crystal & symmetry & system & theory & remark & result \\
\hline
alpha-cobalt & - & diffusion of cobalt-site zinc via cobalt vacancies, path: the lowest for long-range travel within one plane & RPBE & a rival form or path lies close; this method missed its lab check & migration volume (positive if pressure raises the barrier) 1.7 Å³; slope of the migration barrier with tensile biaxial strain in the (001) plane -56 meV/%; slope of the migration barrier with tensile strain under uniaxial stress along [100] (minimum over orientations) -44 meV/%; slope of the migration barrier with tensile strain under uniaxial stress along [100] (maximum over orientations) 35 meV/% \\
cubic yttrium oxide & Ia-3 & diffusion of yttrium-site titanium via yttrium vacancies, path: the lowest for long-range travel, charge -2 & GGA-PBEsol & a rival form or path lies close; not checked against measurements & migration volume (positive if pressure raises the barrier) 5.0 Å³; slope of the migration barrier with tensile biaxial strain in the (001) plane (minimum over orientations) -231 meV/%; slope of the migration barrier with tensile biaxial strain in the (001) plane (maximum over orientations) 115 meV/%; slope of the migration barrier with tensile strain under uniaxial stress along [110] (minimum over orientations) -152 meV/%; slope of the migration barrier with tensile strain under uniaxial stress along [110] (maximum over orientations) 56 meV/% \\
bixbyite In2O3 & Ia-3 & Br migration by the interstitial mechanism, path: the lowest for long-range travel, charge +1 & HSE & a rival form or path lies close; not checked against measurements & migration volume (positive if pressure raises the barrier) 0.7 Å³; slope of the migration barrier with tensile biaxial strain in the (001) plane (minimum over orientations) -82 meV/%; slope of the migration barrier with tensile biaxial strain in the (001) plane (maximum over orientations) 100 meV/%; slope of the migration barrier with tensile strain under uniaxial stress along [110] (minimum over orientations) -57 meV/%; slope of the migration barrier with tensile strain under uniaxial stress along [110] (maximum over orientations) 65 meV/% \\
zincblende SiGe & - & Pᵢ diffusion, an ordered alloy, path: the lowest for long-range travel, charge +1 & HSE & a rival form or path lies close; not checked against measurements & migration volume (positive if pressure raises the barrier) -3.3 Å³; slope of the migration barrier with tensile biaxial strain in the (001) plane (minimum over orientations) -19 meV/%; slope of the migration barrier with tensile biaxial strain in the (001) plane (maximum over orientations) 80 meV/%; slope of the migration barrier with tensile strain under uniaxial stress along [110] (minimum over orientations) -70 meV/%; slope of the migration barrier with tensile strain under uniaxial stress along [110] (maximum over orientations) 96 meV/% \\
rhombohedral LaAlO3 & R-3c & N migration by the vacancy mechanism, path: the lowest for long-range travel, on O's site, paired with a vacancy of O, charge +1 & r²SCAN & rough, as the host's stress is far from linear; a rival form or path lies close; an unconfirmed saddle; not checked against measurements & migration volume (positive if pressure raises the barrier) 3.8 Å³; slope of the migration barrier with tensile biaxial strain in the (001) plane -78 meV/%; slope of the migration barrier with tensile strain under uniaxial stress along [100] (minimum over orientations) -72 meV/%; slope of the migration barrier with tensile strain under uniaxial stress along [100] (maximum over orientations) 15 meV/% \\
fcc copper & - & Oᵢ diffusion, path: the lowest for long-range travel & r²SCAN & the same calculation in PBEsol missed its lab check & migration volume (positive if pressure raises the barrier) 1.7 Å³; slope of the migration barrier with tensile biaxial strain in the (111) plane (minimum over orientations) -127 meV/%; slope of the migration barrier with tensile biaxial strain in the (111) plane (maximum over orientations) 12 meV/%; slope of the migration barrier with tensile strain under uniaxial stress along [100] -3 meV/% \\
β-silicon nitride & P6₃/m & Sᵢ diffusion, path: the lowest for long-range travel along one line, charge -2 & GGA-PBEsol & a rival form or path lies close; not checked against measurements & migration volume (positive if pressure raises the barrier) -0.1 Å³; slope of the migration barrier with tensile biaxial strain in the (001) plane -1 meV/%; slope of the migration barrier with tensile strain under uniaxial stress along [100] (minimum over orientations) -31 meV/%; slope of the migration barrier with tensile strain under uniaxial stress along [100] (maximum over orientations) 26 meV/% \\
HfZrO4 & Pc & He migration by the interstitial mechanism, an ordered alloy, path: the lowest for long-range travel within one plane, charge 0 & r²SCAN & a rival form or path lies close; not checked against measurements & migration volume (positive if pressure raises the barrier) -2.1 Å³; slope of the migration barrier with tensile biaxial strain in the (001) plane 123 meV/%; slope of the migration barrier with tensile strain under uniaxial stress along [100] -1 meV/% \\